{"compound": "gallium zinc oxide (amorphous, 5 Ga per 1 Zn)", "system": "Ga atom (with a share of the trapped electrons; neighbours O at 1.90, 1.98 and 1.98 Å; nearest metal Ga at 2.58 Å; 1.62 Å from the defect) at an O vacancy (charge 0; the missing O was bonded to 2 Ga and 1 Zn; nearest metals Ga at 1.6 Å, Ga at 1.8 Å, Zn at 2.5 Å, Ga at 3.0 Å and Ga at 3.3 Å)", "method": "HSE06 on r2SCAN geometries", "remark": "such values missed their lab check; a learned potential made the glass", "⁷¹Ga QCC (C_Q) [MHz]": 32.8, "EFG asymmetry parameter η": 0.41}
{"compound": "(2×1) Si(100) with H on every dimer atom, one each", "system": "etch step (*Si)2(*SiH)GeF + HF(g) → (*Si)(*SiH)GeF2 + *SiH (HF breaking the Ge-Si back bond; Ge in place of the reacting Si atom), 1.18 nm² cell", "method": "HSE06-D3(BJ)//r2SCAN+rVV10", "remark": "r2SCAN+rVV10 missed its lab check on barriers", "activation energy from the adsorbed state [eV]": 2.01, "apparent activation barrier relative to the separated reactants [eV]": 1.53, "energy barrier for the back reaction [eV]": 1.36}
{"compound": "alpha-quartz silica", "system": "gallium–hydrogen defect pair (Ga_{Si}–H_{i}), net spin 1 μB at charge +1 and 0 μB at charge 0", "method": "HSE06 + one-dimensional multiphonon theory", "remark": "from an extrapolated curve; such values missed their lab check badly, and real capture can be far faster", "σp(T = 300 K) for direct multiphonon capture of a hole at a defect of charge 0 [cm²]": 7.8e-17, "σp(T = 150 K) for direct multiphonon capture of a hole at a defect of charge 0 [cm²]": 2.1e-17, "σp(T = 450 K) for direct multiphonon capture of a hole at a defect of charge 0 [cm²]": 1.9e-16, "hole trapping coefficient at 300 K via direct multiphonon emission, trap charge state 0 prior to capture [cm³/s]": 4.5e-10, "thermal activation energy of σp near 300 K, hole capture by the defect in charge state 0 [eV]": 0.06}
{"compound": "gaseous ZrFCl", "system": "name: chlorofluorozirconium", "method": "CCSD(T)//ωB97X-D3(BJ)", "remark": "not a one-electron transition, so may not be a spectrum's first strong band", "vertical IE [eV]": 7.42}